Calculated properties

Task: estimate the DFT (PBEsol) result for Te on C's site in 4H-SiC in P63mc (4H polytype, quasi-cubic (k) C site, neutral) (remark: from a small supercell, whose images affect the defect strongly).
Answer: interatomic separation r(Te-Si) for the 2 Si atoms closest to Te 2.36 Å, harmonic tellurium–silicon stretch constant for the 2 closest silicon atoms 13.9 eV/Å², d(Te–Si) for the 3rd nearest Si atom 2.37 Å, spring constant for stretching between tellurium and the 3rd closest silicon atom 13.0 eV/Å², separation between tellurium and its 4th closest neighboring silicon atom 2.47 Å and bond-stretching force constant k between Te and its 4th closest Si atom 7.9 eV/Å²